When a two-dimensional structure of Br6 Gd1 Y1 (isotropic in-plane strain of +1%) is calculated with hybrid DFT (HSE06), the calculated band gap is 5.44 eV.
We ran MACE-MPA-0 (machine-learned potential) on MgSnN2 (P3m1) and found that its shear modulus (Hill average) is 53.38 GPa, its Young's modulus (Hill average) is 138.9 GPa, its elastic constant C11 is 201.4 GPa, its elastic constant C12 is 98.30 GPa, its elastic constant C13 is 68.05 GPa and its elastic constant C33 is 181.7 GPa.
When H4MnO2BrCl (Cm) (+1.5% uniaxial strain along [010]) is calculated with DFT-PBE, the longest distance from O to its first shell of neighbours is 0.996 Å.
When Li3 N1 (P6/mmm) ((0001) plane strained biaxially by +1%) is calculated with DFT (LDA), the calculated band gap is 1.13 eV. When unstrained Li3 N1 (P6/mmm) is measured, the band gap is 2.2 eV (300 K).
We ran DFT-PBEsol on Co3 Cu4 Ni1 (C2) ((100) plane strained biaxially by +1%) and found that its longest distance from Ni to its first shell of neighbours is 2.529 Å and its strain normal to the (100) plane is -0.646 %.
When Li3Ge2 (P4/mbm) is calculated with DFT (r2SCAN), the formation energy is -0.28 eV/atom.
We ran hybrid DFT (HSE06) on a two-dimensional structure of Bi2 Te3 and found that its calculated smallest direct gap is 1.847 eV.
When ordered W0.25Mo0.75S0.75Se1.25 (P3m1) ((0001) plane strained biaxially by -1.5%) is calculated with PBE+D3(BJ), the volume is 18.3 Å³/atom.